DFT results

Crystal; Symmetry; System; Theory; Result
potassium antimony hexafluoride; R-3; -; SevenNet-l3i5 (machine-learned potential); lowest optical phonon at the zone centre (negative if imaginary) 45.17 cm⁻¹
SrMg2Cd2; I4/mmm; -; PET-OMat-S (machine-learned potential); lowest optical phonon at the zone centre (negative if imaginary) 73.67 cm⁻¹
Hf2FeIr; P4/mmm; -; DFT-PBEsol; lowest optical phonon at the zone centre (negative if imaginary) 101.8 cm⁻¹
LaAu4Sn3; P4/mmm; -; hybrid DFT (HSE06); lowest optical phonon at the zone centre (negative if imaginary) -41.00 cm⁻¹
Ta4W5; P-3m1; -; hybrid DFT (HSE06); lowest optical phonon at the zone centre (negative if imaginary) 110.0 cm⁻¹
ZrNbC2; P-3m1; -; PET-OMat-S (machine-learned potential); lowest optical phonon at the zone centre (negative if imaginary) 93.56 cm⁻¹
C18H10Cl2; P-1; 4 GPa; rVV10; lowest optical phonon at the zone centre (negative if imaginary) 31.83 cm⁻¹
ordered Cd0.25Mg0.75Te; Pmm2; -; DFT-PBEsol; "lowest optical phonon at the zone centre (negative if imaginary) 35.79 cm⁻¹; mean electronic relative permittivity 6.225; onset of strong absorption (10 per μm) 2.793 eV; reflectance at 589 nm 24.66 %; refractive index at 589 nm 2.959; extinction coefficient at 589 nm 0.192"